Computed values

At the HSEsol level, Cu₂ZnAl₃PS₅ in P4̄, #81 shows a computed VBM–CBM gap of 2.7 eV.

According to DFT-r2SCAN, WSi₂N₄ in P2₁/m, #11 has a crystallographic density Dx of 6.67 g/cc, a formation energy ΔEcp relative to the most competing phases of 164 meV per atom, an E_coh of 6.15 eV atom⁻¹ and a density of states at the Fermi level of 0.09 per eV per atom.

According to RPBE, the (001) surface plane of Ir₄GaGe₃ in Pm, #6 has a RPBE ΔE_ads(*H) of -0.57 eV, an E_ads of OH (RPBE) of -0.13 eV and a ΔE(*H) − ΔE(*OH) (GGA-RPBE) of -0.44 eV.

According to HSE06+D3, HgCd₃Cl₄F₄ in P3̄m1, #164 has a cell volume per atom of 19 Å^3/atom.

At the DFT-r2SCAN level, ZnSe in P-3m1 shows a computed VBM–CBM gap of 2.4 eV. As measured, ZnSe (cubic, F-43m) has a band gap of 2.8 eV.

According to DFT-r2SCAN, the (0001) surface plane of Zr₃WRe₅ in R3̄m, #166 has an E_surf of 2.9 J m-2.

According to DFT-r2SCAN, MgGa2Te4 in Pc has a shear modulus μ of 16 GPa and a Young modulus of 41 GPa.

According to DFT-r2SCAN, Eu2Pd6Si in R-3m (remark: the magnetic order is undecided) has a magnetic moment of 1.5 μ_B/atom.